Q: What does DFT (r2SCAN) give for hydrogen interstitial (H_i) in amorphous In-Zn oxide with In:Zn = 2:1 (independent structural model 6 with 168 atoms) (remark: a learned potential made the glass; the activation energy is too high, to judge by measurements)?
A: The percolation barrier for migration, referenced to the deepest site, charge +1 is 1.12 eV.

Task: estimate the HISS result for O-site vacancy in an amorphous InGaZnO₄ model cooled at 270 K/ps (independent structural model 1 with 168 atoms) (remark: a learned potential made the glass; not checked against measurements; corrected for the glass's own relaxation).
Answer: percolation barrier for migration, referenced to the deepest site, charge +2 1.76 eV

Q: What does DD-PBE0 give for H at an interstitial site in amorphous In-Ga-Zn oxide (In:Ga:Zn = 2:1:3 at. ratio) (sample average) (remark: a learned potential made the glass; the activation energy is too high, to judge by measurements)?
A: The percolation barrier for migration, referenced to the deepest site, charge +1 is 1.38 eV.

Q: What does HSE06 (relaxed in HSE06) give for O vacancy in amorphous In–Zn–O with a cation ratio In:Zn of 1:2 (independent structural model 6 with 156 atoms) (remark: a learned potential made the glass; not checked against measurements; the highest saddle's energy is only estimated)?
A: The percolation barrier for migration, referenced to the deepest site, charge +2 is 1.39 eV.

Task: estimate the DD-PBE0 result for H interstitial in amorphous Ga₂O₃ (sample average) (remark: a learned potential made the glass; the activation energy is too high, to judge by measurements).
Answer: percolation barrier for migration, referenced to the deepest site, charge +1 1.43 eV

Q: What does hybrid DFT (HSE06) give for H at an interstitial site in amorphous In-Ga-Zn oxide (In:Ga:Zn = 2:3:1 at. ratio) (independent structural model 2 with 174 atoms) (remark: a learned potential made the glass; the activation energy is too high, to judge by measurements)?
A: The percolation barrier for migration, referenced to the deepest site, charge +1 is 1.51 eV.

Task: estimate the DD-PBE0 result for interstitial H in amorphous In-Ga-Zn oxide (In:Ga:Zn = 1:3:2) (168-atom sample no. 5) (remark: a learned potential made the glass; the activation energy is too high, to judge by measurements; the highest saddle's energy is only estimated).
Answer: percolation barrier for migration, referenced to the deepest site, charge +1 1.50 eV

Q: What does DD-PBE0 give for V_O in a-In-Ga-Zn-O (In:Ga:Zn = 2:1:2) (independent structural model 5 with 161 atoms) (remark: a learned potential made the glass; not checked against measurements; corrected for the glass's own relaxation)?
A: The percolation barrier for migration, referenced to the deepest site, charge +2 is 1.51 eV.

Task: estimate the HSE06 (relaxed in HSE06) result for interstitial H in amorphous Ga-Zn oxide (Ga:Zn = 1:1) (mean over samples) (remark: a learned potential made the glass; the activation energy is too high, to judge by measurements).
Answer: percolation barrier for migration, referenced to the deepest site, charge +1 1.30 eV

Task: estimate the DD-PBE0 result for an O vacancy in amorphous In-Zn oxide (In:Zn = 1:3) (153-atom sample no. 6) (remark: a learned potential made the glass; not checked against measurements; corrected for the glass's own relaxation).
Answer: percolation barrier for migration, referenced to the deepest site, charge +2 1.51 eV

Q: What does hybrid DFT (HSE06) give for H at an interstitial site in amorphous In-Ga-Zn oxide (In:Ga:Zn = 3:1:1 at. ratio) (independent structural model 6 with 168 atoms) (remark: a learned potential made the glass; the activation energy is too high, to judge by measurements)?
A: The percolation barrier for migration, referenced to the deepest site, charge +1 is 1.46 eV.

Q: What does DD-PBE0 give for interstitial H in amorphous In-Ga-Zn oxide (In:Ga:Zn = 5:1:6) (162-atom sample no. 4) (remark: a learned potential made the glass; the activation energy is too high, to judge by measurements)?
A: The percolation barrier for migration, referenced to the deepest site, charge +1 is 1.06 eV.

Q: What does DFT (r2SCAN) give for interstitial H in amorphous In-Ga-Zn oxide (In:Ga:Zn = 4:1:1) (174-atom sample no. 1) (remark: a learned potential made the glass; the activation energy is too high, to judge by measurements)?
A: The percolation barrier for migration, referenced to the deepest site, charge +1 is 1.55 eV.

Task: estimate the hybrid DFT (HSE06) result for O vacancy in amorphous In–Ga–O with a cation ratio In:Ga of 3:1 (independent structural model 3 with 180 atoms) (remark: a learned potential made the glass; not checked against measurements).
Answer: percolation barrier for migration, referenced to the deepest site, charge +2 1.33 eV

Task: estimate the HISS result for V_O in a-In-Ga-Zn-O (In:Ga:Zn = 5:1:3) (independent structural model 3 with 168 atoms) (remark: a learned potential made the glass; not checked against measurements).
Answer: percolation barrier for migration, referenced to the deepest site, charge +2 1.71 eV

Q: What does HSE06 (relaxed in HSE06) give for H at an interstitial site in amorphous In-Ga-Zn oxide (In:Ga:Zn = 1:1:4 at. ratio) (independent structural model 6 with 156 atoms) (remark: a learned potential made the glass; the activation energy is too high, to judge by measurements)?
A: The percolation barrier for migration, referenced to the deepest site, charge +1 is 1.25 eV.

Task: estimate the DD-PBE0 result for interstitial H in amorphous In-Zn oxide (In:Zn = 5:1) (174-atom sample no. 4) (remark: a learned potential made the glass; the activation energy is too high, to judge by measurements).
Answer: percolation barrier for migration, referenced to the deepest site, charge +1 1.51 eV

Task: estimate the HSE06 (relaxed in HSE06) result for hydrogen interstitial (H_i) in amorphous In-Ga oxide with In:Ga = 2:1 (independent structural model 7 with 180 atoms) (remark: a learned potential made the glass; the activation energy is too high, to judge by measurements).
Answer: percolation barrier for migration, referenced to the deepest site, charge +1 1.48 eV

Task: estimate the DFT (r2SCAN) result for H at an interstitial site in amorphous In-Ga-Zn oxide (In:Ga:Zn = 3:2:1 at. ratio) (independent structural model 1 with 174 atoms) (remark: a learned potential made the glass; the activation energy is too high, to judge by measurements).
Answer: percolation barrier for migration, referenced to the deepest site, charge +1 1.31 eV

Q: What does DFT (r2SCAN) give for V_O in a-In-Ga-Zn-O (In:Ga:Zn = 1:2:1) (sample average) (remark: a learned potential made the glass; not checked against measurements)?
A: The percolation barrier for migration, referenced to the deepest site, charge +2 is 1.51 eV.

Q: What does DD-PBE0 give for oxygen vacancy point defect in non-crystalline In₂O₃ (independent structural model 3 with 180 atoms) (remark: a learned potential made the glass; not checked against measurements)?
A: The percolation barrier for migration, referenced to the deepest site, charge +2 is 1.15 eV.